DFT results

hybrid DFT (HSE06) gives a Mo substitutional on In in bixbyite In$_{2}$O$_{3}$ (space group Ia$\bar{3}$) (charge +1, spin 1, on the In site with 6 O at a mean 2.19 Å, about C2 symmetry, nucleus: In with 6 O at 2.17 to 2.26 Å, 3.82 Å from the atom with the most spin, mean of 2 alike) (remark: the isotropic part lacks core polarization) an A$_{iso}$(¹¹⁵In) of 16.1 MHz and a b(¹¹⁵In) (A∥ = a + 2b) of 0.71 MHz.